Calculated properties

## Ag2PbSe3 in Cmc21
MACE-MPA-0 (machine-learned potential) results
remark: without LO-TO splitting
highest zone-center phonon: 174 cm-1

## Mn-Fe-Co compound Mn2Fe5Co in P4mm, no. 99
MEAM (force field) results
remark: without LO-TO splitting
highest zone-center phonon: 282 cm-1

## CBr4N2S3 in Pna21, no. 33, pressurized to 1 GPa
r2SCAN+D3(BJ) results
remark: without LO-TO splitting
highest zone-center phonon: 1342 cm-1

## Pd7Sn in Fm-3m
MACE-MPA-0 (machine-learned potential) results
remark: without LO-TO splitting
highest zone-center phonon: 204 cm-1

## Hg2PoTe in P4/mmm, no. 123, under uniaxial strain of +1% in the [110] direction
PET-MAD-S 1.6 (machine-learned potential) results
remark: without LO-TO splitting
highest zone-center phonon: 114 cm-1

## cesium lead antimonide (Cs3PbSb3) in Cm, no. 8
MACE-MPA-0 (machine-learned potential) results
remark: without LO-TO splitting
highest zone-center phonon: 141 cm-1

## Cu-Au-Bi-Sn compound CuAuBiSn2 in P3m1, no. 156
DFT-LDA results
remark: without LO-TO splitting
highest zone-center phonon: 187 cm-1

## YSc4AlN6 in P3m1
GGA-PBEsol results
remark: without LO-TO splitting
highest zone-center phonon: 660 cm-1

## Ni5Ag2Sb in I4/mmm
HSE results
remark: without LO-TO splitting
highest zone-center phonon: 251 cm-1

## Hf-Zn-Al compound Hf5Zn4Al in P4/mmm, no. 123
HSE results
remark: without LO-TO splitting
highest zone-center phonon: 287 cm-1

## Hf2Fe2Ir2TlGa in P-4m2
PET-OMat-S (machine-learned potential) results
remark: without LO-TO splitting
highest zone-center phonon: 223 cm-1

## Ta4Si3P in R-3m, no. 166
PET-MAD-S 1.6 (machine-learned potential) results
remark: without LO-TO splitting
highest zone-center phonon: 405 cm-1

## Ca4As2ClI in R-3m, no. 166
PET-OMat-S+D3(BJ) (machine-learned potential) results
remark: without LO-TO splitting
highest zone-center phonon: 242 cm-1

## cesium silver cadmium sulfide (CsAgCdS2) in I-4m2, no. 119
GGA-PBEsol results
remark: without LO-TO splitting
highest zone-center phonon: 254 cm-1

## PbGeSi3 in C2/m, no. 12
MACE-MPA-0 (machine-learned potential) results
remark: without LO-TO splitting
highest zone-center phonon: 389 cm-1

## indium copper antimonide (InCuSb) in F-43m, no. 216
SevenNet-0 (machine-learned potential) results
remark: without LO-TO splitting
highest zone-center phonon: 103 cm-1